First-principles data

loss of one Cl atom from adsorbed MoCl5 to the Mo(110) surface, leaving MoCl4* and Cl*
functional: RPBE//rev-vdW-DF2
remark: this method puts whole depositions too far uphill
reaction energy (each species adsorbed separately): -1.34 eV

loss of one Cl atom from adsorbed SiCl2 to the Ru(0001) surface, leaving SiCl* and Cl*
functional: RPBE//rev-vdW-DF2
remark: not checked against measurements
reaction energy (each species adsorbed separately): -0.71 eV